DFT results

Ba4Y3BiO10 [P1, No. 1]
functional: r²SCAN
static dielectric constant: 13.8

ZnO [I4/m]
functional: r²SCAN
static dielectric constant: 7.4
expt.: ZnO (wurtzite, P63mc): static permittivity 8.5 (averaged)

Mg3Zn3S2Te3Se [Cm, No. 8], uniaxial [010] strain of -1%
functional: PBEsol
static dielectric constant: 9.4

Ba3SrSn2Te6 [Cm]
functional: PBEsol
static dielectric constant: 25.7

Rb2K2BeAsP [R3m, No. 160]
functional: r²SCAN
static dielectric constant: 7.8

Cu2SiS2Te [Imm2, No. 44], at a pressure of 8 GPa
functional: r²SCAN
remark: doubtful
static dielectric constant: 10.5

KMgCdInSe2S2 [C2, No. 5]
functional: r2SCAN+D3(BJ)
static dielectric constant: 8.4

Na2PbCdCl6 [R3]
functional: r²SCAN
static dielectric constant: 9.9

MgSe (magnesium selenide) [F-43m, No. 216], cell parameters taken from MgPo
functional: SOGGA11
static dielectric constant: 11.8

Rb2GaH5 [I4mm, No. 107]
functional: PBEsol
static dielectric constant: 6.3

CsKRb3F5 [Cm, No. 8]
functional: r²SCAN
static dielectric constant: 6.7

MgSnF6 (magnesium hexafluorostannate) [P312, No. 149]
functional: PBEsol
static dielectric constant: 5.4

Ba2SiSe4 [P21/m]
functional: r2SCAN+D3(BJ)-ATM
static dielectric constant: 13.4

Cs2LiIrBr6 [P-3m1, No. 164]
functional: PBEsol
static dielectric constant: 7.8

SrTlAlTeSe3 [Aem2, No. 39]
functional: r²SCAN
remark: doubtful
static dielectric constant: 14.6

ordered Mg0.25Cd0.75S [P3m1, No. 156], uniaxial [0001] strain of +1.5%
functional: r²SCAN
static dielectric constant: 8.2

Rb2HgGeSe4 [I-42m, No. 121]
functional: r²SCAN
static dielectric constant: 9.9

Y2InSbO7 [Ama2, No. 40], cell parameters taken from Y2InBiO7
functional: PBEsol
static dielectric constant: 21.7

Al3GaTiO8 [Cm, No. 8]
functional: PBEsol
static dielectric constant: 29.2

CuAlBr4 (copper(I) tetrabromoaluminate) [I-4, No. 82]
functional: PBEsol
static dielectric constant: 5.0

K2AsF5 [I4mm, No. 107]
functional: PBEsol
static dielectric constant: 7.8

KIrS2 [P-3m1]
functional: PBEsol
static dielectric constant: 10.6

K2Sn2TeSe5 [P1, No. 1]
functional: r²SCAN
static dielectric constant: 12.0

AgAlS2 (silver aluminum sulfide) [R-3m, No. 166]
functional: PBEsol
static dielectric constant: 10.2